First-principles data

## (101) face of alpha-cristobalite SiO2 carrying 4.9 hydroxyls per square nanometre as single silanols, C atom (in C8H13HfO; bonded to 3 H and C) of the adsorbed product of the step O-H* + Hf(MeCp)2Me(OMe) → O-Hf(MeCp)Me(OMe)* + MeCpH, coverage 0.61 per nm²
r²SCAN ΔSCF on r²SCAN+rVV10 geometries results
remark: its lab check passed, but had no case like this; the product may have lower forms
core-level C 1s binding energy (from the vacuum level of the adsorbate-free surface, calibrated to one measured line): 290.86 eV